{"formula": "reaction Al(C2H5)3(g) + Rh(CH2CHCH2)(CO)2(g) → RhAl(s) + CH3CHCH2(g) + 3 C2H4(g) + 2 CO(g) + H2(g)", "xc": "CCSD(T) with measured sublimation enthalpies and rev-vdW-DF2's formation energy of the solid", "ΔH_rxn(298 K) [eV]": 0.08}
{"formula": "the reaction Ru(Me-amd)2(CO)2(g) + 1/2 SiH(CH3)3(g) → Ru(s) + 1/2 Si(CH3)3(N(C(CH3)(NCH3))(CH3))(g) + 2 CH3NHCHCH2(g) + 2 CO(g) + 1/2 N2(g)", "case": "Me-amd: N,N'-dimethylacetamidinate", "xc": "ωB97M(2) with measured sublimation enthalpies", "remark": "the same calculation in ωB97M-V missed its lab check", "ΔH_rxn(298 K) [eV]": 1.80}
{"formula": "the reaction Mo(CH2CHCH2)4(g) + (CH3)2NNH2(g) → Mo(s) + 11/3 CH3CHCH2(g) + CH3NCH2(g) + HCN(g)", "xc": "CCSD(T) with measured sublimation enthalpies", "ΔH_rxn(298 K) [eV]": -1.27}
{"formula": "reaction Rh(cod)Cp(g) + 13 NH3(g) → Rh(s) + 13 HCN(g) + 43/2 H2(g)", "case": "cod: 1,5-cyclooctadiene", "xc": "ωB97M-V with measured sublimation enthalpies", "remark": "this method missed its lab check", "ΔH_rxn(298 K) [eV]": 23.16}